GaNi2S4 in #227; r²SCAN; density 4.548 g/cm³; mean distance to the nearest neighbour 2.315 Å; lattice constant a 9.730 Å; mean distance from the Ni site to its 6 nearest neighbours 2.319 Å
Pd2Fe3Rh2Ir in #69; LDA; magnetic moment 1.26 μB per atom
CSe2 in Pbcn; rVV10; energy relative to the P42/mnm structure -13.48 meV/atom
AlIn2BN4 in #187; vdW-DF3-opt1 (remark: doubtful: it includes the strain energy of another functional's geometry); formation energy 0.22 eV per atom